At the DFT-r2SCAN level, Ba2FeScAsO3 (space group P4/nmm) shows a distance to the next valence band of its spin of 0.36 eV. According to r2SCAN+rVV10, ReCs2BrCl5 (space group I4mm) has a distance to the next valence band of its spin of 0.00 eV. At the DFT-r2SCAN level, PuRhF6 (space group R-3) shows a distance to the next valence band of its spin of 0.18 eV and a distance to the valence top of the other spin of 1.83 eV. According to r2SCAN+U, CeNaP2O7 (space group Pnma) has a distance to the next valence band of its spin of 0.00 eV and a distance to the valence top of the other spin of 2.36 eV. According to DFT-r2SCAN, K2AgCr2O8·2H2O (space group P-1) has a distance to the next valence band of its spin of 0.29 eV. At the r2SCAN+U level, AgBiNiF6 (space group P-31c) shows a distance to the next valence band of its spin of 0.00 eV. According to DFT-r2SCAN, TcTl2F6 (space group P-3m1) has a distance to the next valence band of its spin of 0.00 eV. According to DFT-r2SCAN, orthorhombic Nb2CuO6 has a distance to the next valence band of its spin of 0.00 eV. According to r2SCAN+U+rVV10, VInYCl6 (space group P-31c) has a distance to the next valence band of its spin of 0.00 eV. At the r2SCAN+U level, NiBiLi4O6 (space group C2) shows a distance to the next valence band of its spin of 0.76 eV. At the r2SCAN+rVV10 level, NpLaO2I2 (space group P4mm) shows a distance to the next valence band of its spin of 0.01 eV. At the DFT-r2SCAN level, alpha-Gd2S3 shows a distance to the next valence band of its spin of 0.00 eV.